Q: What does PBEsol on HSE06 bands + spin-orbit coupling give for electrons as charge carriers in 2H-MoTe₂ (P6₃/mmc, no. 194)?
A: The μ_drift (∥ a, 300 K) is 140 cm²/Vs and the drift mobility μc along c at T = 300 K is 150 cm²/Vs.

Q: What does DFT-r2SCAN give for MgIn₂TiO₆ (R3, no. 146) (300 K)?
A: The phonon frequency below which 50% of the heat is carried is 66 cm-1 and the phonon frequency below which 90% of the heat is carried is 115 cm-1.

Task: estimate the DFT-r2SCAN result for Ta₄Ir₅Sb₅ (I4̄, no. 82) (600 K).
Answer: a-axis phonon thermal conductivity κph 6.0 W m⁻¹ K⁻¹, κph ∥ b 6.0 W m⁻¹ K⁻¹ and lattice thermal conductivity κl in the c direction 6.3 W m⁻¹ K⁻¹

Task: estimate the DFT-r2SCAN result for Hf₃C₂N (P3̄m1, no. 164).
Answer: electrical resistivity along the a axis at 300 K 8.7 uOhm cm and resistivity parallel to c at 300 K 15 uOhm cm